{"compound": "low-density amorphous InGaZnO₄ (5.24 g/cm³)", "system": "Zn atom (bonded to 4 O; to 5 O without the defect; 2.42 Å from the defect) at an O vacancy holding two H (charge 0; as two H on metals; the missing O was bonded to 2 In and 2 Zn; nearest metals Zn at 2.1 Å, In at 2.2 Å, Zn at 2.6 Å, In at 3.2 Å and Ga at 3.4 Å)", "method": "LAK on r²SCAN geometries", "remark": "such values missed their lab check; a learned potential made the glass; includes a lasting rearrangement of the glass", "quadrupole coupling C_Q of ⁶⁷Zn [MHz]": 34.9}